the gas-phase ion-pair formation e⁻ + Si(OEt)4 → Si(OEt)3⁺ + OEt⁻ + e⁻ by PBE0-D3(BJ)//ωB97X-D3(BJ) (remark: not checked against measurements) → thermochemical threshold energy at 0 K 9.43 eV